Simulation summary

formula, space group, system, method, remark, result
Rb4ZrTe4, P42/nmc, -, r2SCAN+rVV10, -, crystallographic density Dx 3.83 g/cc; formation energy with respect to competing phases -22 meV atom⁻¹; atomisation energy per atom 3.38 eV atom⁻¹
NaCuHfSe3, Pnma, neutral Cu vacancy, DFT (r2SCAN), -, change in total supercell magnetisation on introducing a vacancy 0.00 μB
Pd3Hg, I4/mmm, -, DFT (r2SCAN), -, magnetic moment 0.00 μB/atom
CdGeN2, Pna21, -, DFT (r2SCAN), -, ΔEf -0.09 eV atom⁻¹
CdIn4As4Se, R3m, -, r2SCANh, -, magnetic moment 0.00 μB/atom
Er4SiSe3, I4/mmm, -, r2SCAN+rVV10, -, Wulff shape elongation 1.05; flatness of the equilibrium crystal habit 1; Wulff-shape surface energy Σγ_hkl A_hkl/ΣA_hkl 0.89 J m-2; nanoparticle formation energy (size 5 nm) -1.641 eV atom⁻¹; Wulff shape sphericity Ψ 0.82; relative area of the {001} form in the equilibrium morphology 29.9 %
AgCuZnSnTe4, I-4, -, DFT (r2SCAN), -, crystallographic density Dx 5.92 g/cc; formation energy with respect to competing phases 5 meV atom⁻¹; atomisation energy per atom 2.83 eV atom⁻¹
LaYO2, R-3m, -, DFT (r2SCAN), with most of the surface rearranged, Wulff shape elongation 1.25; flatness of the equilibrium crystal habit 1; percentage area of the main crystallographic form in the equilibrium habit 42 %; Wulff-shape surface energy Σγ_hkl A_hkl/ΣA_hkl 0.80 J m-2; nanoparticle formation energy (size 5 nm) -2.933 eV atom⁻¹; Wulff shape sphericity Ψ 0.94
IrSiTe, Pbca, -, hybrid DFT (HSE06), -, theoretical VBM–CBM gap 1.01 eV
(01-15)-oriented Nb6Pd7 surface, R-3m, -, DFT (r2SCAN), perhaps lowered by a distortion, surface energy σ 1.82 J m-2
NbV2O6, P1, -, r2SCAN+U, -, shear elastic modulus 73 GPa; Young's modulus (Y) 187 GPa
Y3C2, P-3m1, -, r2SCAN+rVV10, -, bulk modulus K 58 GPa
Ba3MgSi2O8, P-3, -, DFT (r2SCAN), -, V/N 14.2 A^3/atom
3C-carborundum, F-43m, -, DFT (r2SCAN), no self-trapped carrier was found, energy gain upon hole self-trapping 0.00 eV
Sr2Zn2In, C2/c, (11-1) surface, DFT (r2SCAN), -, surface energy σ 0.67 J m-2
La2MgRh4Ge3, P-4m2, -, DFT (r2SCAN), -, V/N 18.8 A^3/atom
CeCoGa, C2/m, "(001) surface, no spin", DFT (r2SCAN), -, surface energy σ 1.20 J m-2
D022 niobium trialuminide, -, -, r2SCAN+rVV10, -, Wulff shape elongation 1.07; flatness of the equilibrium crystal habit 1; Wulff-shape surface energy Σγ_hkl A_hkl/ΣA_hkl 2.13 J m-2; nanoparticle formation energy (size 5 nm) -0.207 eV atom⁻¹; Wulff shape sphericity Ψ 0.93
HfTi2AlN, Cmcm, -, DFT (r2SCAN), -, ΔEf -1.08 eV atom⁻¹
(100)-oriented Y15ScMo16O48 surface, Cm, -, r2SCAN+U, -, surface energy σ 1.67 J m-2
Na3LaTa4O12F2, R-3m, -, hybrid DFT (HSE06), -, theoretical VBM–CBM gap 5.22 eV
ZnBe2S3, Cc, -, r2SCAN+rVV10, -, V/N 15.9 A^3/atom
Mg2GaSbN4, Pc, -, DFT (r2SCAN), -, theoretical VBM–CBM gap 2.12 eV
I-copper tungsten selenide, -, -, r2SCAN+rVV10, -, V/N 23.5 A^3/atom